DFT results

(11-20)-oriented InAlAsSb surface (space group P3m1), 10.8 Å slab by HLE16 -> electron affinity χ 4.66 eV
Fr2AsOF5 (space group I4mm), (100) surface, 12.7 Å film by r2SCAN (remark: doubtful: the cell isn't fully relaxed) -> electron affinity χ 2.17 eV
Y2Mn2ReNiSi4 (space group I-4) by PBEsol (remark: doubtful) -> electronic DOS in a window of about ±0.4 eV centered on the Fermi energy 0.634 states/eV per atom, spin polarization ratio near the Fermi energy 3.50 %, largest single-site spin moment (m_max) 2.103 μB, E_mix (ref. Y2Mn3NiSi4 and Y2Re3NiSi4, both P-4m2) 4.920 meV/atom
Ag4Zn3 (space group I4/mmm), neutral point defect V_Zn (next to 8 Ag and 4 Zn), Zn-rich limit, 35-atom supercell by PET-MAD-S 1.6 (machine-learned potential) (remark: doubtful: it relaxed to a cell whose proportions differ from the given one's by over 8%) -> E_form 0.74 eV
Pb2AuI7 (space group P-1) by HISS (remark: doubtful) -> directionally averaged hole effective mass (harmonic mean) 0.679 m_0
Sn3Ge6Si (space group Cm), Pb substituting for Sn (site 1 of 3), 1 in 9 by r2SCAN -> electronic DOS in a window of about ±0.4 eV centered on the Fermi energy 0.037 states/eV per atom
(100)-oriented MnGe4Se5 surface (space group I4), 8.7 Å slab by optPBE-vdW (remark: doubtful: it includes the strain energy of another functional's geometry) -> surface energy σ 0.39 J/m^2
MnNi3 (space group I4/mmm) by BEEF-vdW (remark: not the ground state; doubtful: it includes the strain energy of another functional's geometry) -> E_f -0.04 eV atom⁻¹
Sc6Zn5Si (space group Cmmm), (010) surface, 7.0 Å film by HISS -> computed band gap 0.00 eV
MoNi2Cu (space group P4/mmm) by PBEsol (remark: without LO-TO splitting) -> top zone-centre optical mode 281 cm-1
SrNi4P2 (space group P42/mnm) by LDA (remark: doubtful: it includes the strain energy of another functional's geometry) -> E_f -0.65 eV atom⁻¹
(100)-oriented Ti3Sn2N5 surface (space group C2/m), 10.0 Å slab by r2SCAN -> WF 3.78 eV